Computed values

We ran r2SCAN's bands fitted to HSE06's (with spin-orbit coupling) on KPb4LaSe6 (I41/amd) (temperature: 600, bands: hse06, doping: 19) and found that its bandgap of the input band structure (HSE06 with spin-orbit coupling, negative if the bands overlap) is 0.92 eV.